Computed values

At the DD-PBE0 on HSE06 geometries level, Zn on Ga's site next to a vacancy of O in InGaZnO4 [P2/m] (Ga and Zn ordered in rows, charge 0, spin 1/2, on the O site with 2 Ga and 2 Zn at a mean 1.99 Å, about Cs symmetry, nucleus: Zn with 4 O at 1.97 to 2.21 Å, with the most spin, mean of 2 alike) (remark: this charge is never the stable one) shows a zinc-67 nuclear quadrupole coupling constant (NQCC) of 26.3 MHz and a spin density integrated over the atom's Voronoi cell of 0.215 electrons.
According to r2SCAN on HSE06 geometries, Cu on Zn's site next to Na on Zn's site in wurtzite ZnO [P63mc] (charge -1, spin 1/2, about Cs symmetry, nucleus: Zn with 4 O at 1.92 to 1.98 Å, 3.2 Å from the atom with the most spin, mean of 2 alike) has a zinc-67 nuclear quadrupole coupling constant (NQCC) of -8.83 MHz and a spin density integrated over the atom's Voronoi cell of 0.003 electrons.